DFT results

PBEsol gives InAlPAs (space group P3m1, No. 156) (+1.5% (0001) biaxial strain) a perpendicular strain ε⊥ along the (0001) normal of -0.754 %. PBEsol predicts that aluminum nitride (AlN) (+3% (0001) biaxial strain) has a perpendicular strain ε⊥ along the (0001) normal of -1.984 %. PBEsol gives Zn2SSe (space group P3m1) (+0.8% biaxial strain in the (0001) plane) a perpendicular strain ε⊥ along the (0001) normal of -0.495 %. PBEsol gives B4 magnesium selenide (+2% (0001) biaxial strain) a perpendicular strain ε⊥ along the (0001) normal of -2.221 %. PBEsol gives zinc germanium nitride (ZnGeN2) (space group R-3m, No. 166) (-2.4% (0001) biaxial strain) a perpendicular strain ε⊥ along the (0001) normal of 1.083 %. PBEsol gives anti-NiAs-type niobium nitride (-1% (0001) biaxial strain) a perpendicular strain ε⊥ along the (0001) normal of 0.529 %. r2SCAN gives GaAl2NP2 (space group P3m1) (-2.25% biaxial strain in the (0001) plane) a perpendicular strain ε⊥ along the (0001) normal of 1.026 %. r2SCAN gives GaBAs2 (space group R3m, No. 160) (+2.4% (0001) biaxial strain) a perpendicular strain ε⊥ along the (0001) normal of -0.785 %.